Computed values

Formula & Symmetry & Functional & Modulus of rigidity [GPa] & Young's modulus [GPa] & Poisson ratio & Density [g/cm³] & B [GPa] & Universal elastic anisotropy index \\
\hline
Yb-Co-In compound YbCoIn5 & P4/mmm, tetragonal & DFT (r2SCAN) & 38.6 & 96.6 & 0.25 & 8.68 & 64.9 & 0.06 \\